Compound	Space group	Case	Theory	Remark	Result
MoNi2Al	No. 123	under +1.5% shear between [110] and [001]	PET-OMat-S (machine-learned potential)	-	lowest optical phonon at the zone centre (negative if imaginary) 153.8 cm⁻¹
Ga4P2AsSb	No. 156	+2% [1-100] uniaxial strain, lateral dimensions fixed	PET-OMat-S (machine-learned potential)	-	lowest optical phonon at the zone centre (negative if imaginary) 39.25 cm⁻¹
Nb2IrPt5	No. 139	uniaxial strain ε = -2% along [100]	DFT-PBEsol	-	lowest optical phonon at the zone centre (negative if imaginary) 68.62 cm⁻¹
PdSeO4	No. 15	uniaxial strain ε = +2.4% along [100]	DFT-PBEsol	-	lowest optical phonon at the zone centre (negative if imaginary) 94.80 cm⁻¹; mean electronic relative permittivity 4.743; long-wavelength refractive index (mean over directions) 2.178
Cs2NaNbSe4	I-42m	-	AM05	-	lowest optical phonon at the zone centre (negative if imaginary) 27.51 cm⁻¹
Co4Ni	No. 71	-	EAM (force field)	-	lowest optical phonon at the zone centre (negative if imaginary) 101.1 cm⁻¹
Al2PSb	No. 26	-	DFT-PBEsol	-	lowest optical phonon at the zone centre (negative if imaginary) 50.23 cm⁻¹
TlHSe	I4mm	-	rev-vdW-DF2	-	lowest optical phonon at the zone centre (negative if imaginary) -28.87 cm⁻¹
Mg4ZnS4Te	I-4	-	hybrid DFT (HSE06)	-	lowest optical phonon at the zone centre (negative if imaginary) 90.48 cm⁻¹
NbNiCu2	Pmmn	-	SevenNet-0 (machine-learned potential)	doubtful: it relaxed to a cell whose proportions differ from the given one's by over 8%	lowest optical phonon at the zone centre (negative if imaginary) 72.00 cm⁻¹
Sc6O	No. 162	-	MACE-MPA-0 (machine-learned potential)	-	lowest optical phonon at the zone centre (negative if imaginary) 143.8 cm⁻¹
P2SSe2	No. 12	-	PET-OMAD-S+D3(BJ) (machine-learned potential)	doubtful: it relaxed to a cell whose proportions differ from the given one's by over 8%	lowest optical phonon at the zone centre (negative if imaginary) 75.04 cm⁻¹